Simulation summary

Compound & Case & Method & Remark & Result \\
\hline
gaseous Ti(SiHCl2)(CH3)Cl2 & - & ωB97X-D3(BJ) & - & electric dipole magnitude 1.56 D \\
gaseous Ti(CH3O)3F & - & ωB97X-D3(BJ) & - & electric dipole magnitude 3.81 D \\
gaseous RhCl5 & - & ωB97X-D3(BJ) & - & electric dipole magnitude 1.66 D \\
gaseous W(SiH2Cl)Cp2Cl & - & ωB97X-D3(BJ) & - & electric dipole magnitude 5.59 D \\
gaseous Pd(C11H5F6N2)(acac) (C11H5F6N2 has SMILES FC(F)(F)c1cc(C(F)(F)F)c(-c2ccccn2)[n-]1) & derived from the crystal (space group P-1, 2 formula units per primitive cell) & rev-vdW-DF2 & - & magnitude of the molecular dipole 7.98 D; lowest harmonic frequency 18 1/cm; mean r(Pd–O) 1.989 Å; mean r(Pd–N) 2.009 Å \\
gaseous Fe(dmbd)(CO)3 & name: tricarbonyl(2,3-dimethylbutadiene)iron & ωB97M-V without VV10//ωB97X-D3(BJ) & - & permanent dipole moment (PDM) 2.42 D \\
gaseous Cu2(C6H6F9O3P)4(O2CCF3)2 (C6H6F9O3P has SMILES FC(F)(F)COP(OCC(F)(F)F)OCC(F)(F)F) & from the crystal with space group P21/c, 2 formula units per primitive cell, an ordered model of a disordered crystal & rev-vdW-DF2 & - & magnitude of the molecular dipole 1.84 D; lowest harmonic frequency 4 1/cm; mean r(Cu–O) 2.053 Å; mean r(Cu–P) 2.208 Å \\
gaseous W(OH)F5 & - & ωB97X-D3(BJ) & - & electric dipole magnitude 3.61 D \\
gaseous Os(C10H14)(acac)2 (C10H14 has SMILES CC1=CCC2C=CCC1C2) & from the P21/c crystal, 4 f.u. per primitive cell, hypothetical, assumed isostructural with the Ru analogue & rev-vdW-DF2 & - & magnitude of the molecular dipole 2.47 D; mean r(Os–O) 2.088 Å; mean r(Os–C) 2.177 Å \\
gaseous Ti(SiHBrCl)Br3 & - & ωB97X-D3(BJ) & - & electric dipole magnitude 1.45 D \\
gaseous triplet Pt(CH3S)F5 & - & ωB97X-D3(BJ) & a species has a lower, rearranged form; a species is a high-lying triplet, not what would really form & electric dipole magnitude 8.60 D \\
gaseous Hf(N(CH3)2)2(CH3O)Cp & - & ωB97X-D3(BJ) & - & electric dipole magnitude 0.80 D \\
gaseous Mn(OH)(hfac) & name: (hexafluoroacetylacetonato)(hydroxo)manganese & ωB97M-V without VV10//ωB97X-D3(BJ) & - & permanent dipole moment (PDM) 1.31 D \\
gaseous Al(CH3CH(CH3)O)(SiHClCH3)(CH3) & - & ωB97X-D3(BJ) & - & electric dipole magnitude 2.11 D \\
gaseous Ti(OtBu)4 & name: tetrakis(tert-butoxo)titanium & ωB97M-V without VV10//ωB97X-D3(BJ) & - & permanent dipole moment (PDM) 1.52 D \\
gaseous Pt(CH3)(OOH)(cod) & cod: 1,5-cyclooctadiene & ωB97X-D3(BJ) & - & electric dipole magnitude 4.38 D \\
gaseous MoO(CH3C(O)O)Cl3 & - & ωB97X-D3(BJ) & - & electric dipole magnitude 2.63 D \\